| Formula | Symmetry | Case | Functional | Remark | Result |
|---|---|---|---|---|---|
| MgCaLi2Br4Cl2 | No. 1 | -2% [010] uniaxial strain | r2SCAN | without LO-TO splitting | ω_max(Γ) 297 cm^-1 |
| BiZr2Sb | No. 160 | uniaxial ε_[0001] = -2.25%, ε_⊥ = 0 | HSE06 | - | calculated bandgap energy 0.00 eV |
| SnGeSe4 | No. 12 | biaxially strained by -0.75% in the (100) plane | r²SCAN+D3(BJ) | - | strain energy E_s 1.296 meV atom⁻¹; half-trace of the in-plane stress tensor (compression negative) -1.134 GPa |
| HfZrV10 | C2/m | - | HSE06 | - | atomic volume 14.7 Å³ per atom |
| SnCaK4Se2Te2 | No. 6 | - | r²SCAN+rVV10+SOC | - | electron effective mass 0.52 m_0 |
| tungsten digermanide | No. 180 | fixed CrGe2 cell | CHGNet 0.3.0 (machine-learned potential) | without LO-TO splitting | ω_max(Γ) 230 cm^-1 |
| AgPdSr2N | No. 123 | - | PET-OMAD-S (machine-learned potential) | - | compression modulus 63 GPa |
| Al3Ru4Si | No. 47 | - | SCAN+rVV10 | - | mean density of states in a window of roughly ±0.2 eV centred on E_F 0.624 states/eV per atom |
| SnIn | No. 123 | -1% [100] uniaxial strain | HSE06 | doubtful: the k-mesh, or the interpolation on it, may be too coarse; without LO-TO splitting | ω_max(Γ) 81 cm^-1 |
| BaPtAs2O8 | C2/m | - | TPSSh | - | calculated bandgap energy 2.68 eV |
| ZnCdTe2 | No. 25 | - | HSE06 | - | atomic volume 32.1 Å³ per atom |
| CaH4Se2Br2 | No. 12 | - | r2SCAN | - | lowest zone-center optical phonon frequency (negative if imaginary) -263.2 cm^-1 |